Simulation summary

formula  method  adatom–Co bond length (shortest) at the lowest-barrier diffusion transition state [Å]  adatom height at the transition state of the easiest hop, relative to the clean surface's outermost atom [Å]  Bader charge at the saddle point for the most favorable hop [e]  magnitude of the adatom's Hirshfeld spin moment at the transition state of the lowest-barrier hop [Bohr magnetons]
Co monomer on Co(10-10)  RPBE  2.17  1.31  0.05  2.16